MS-B86bl predicts that CrRh$_{4}$ (space group I4/m) (-2% (001) biaxial strain) has a magnetic moment per atom of 0.37 Bohr magnetons per atom.
DFT (PBEsol) predicts that Ni$_{2}$Au (space group P-3m1) has a magnetic moment per atom of 0.40 Bohr magnetons per atom.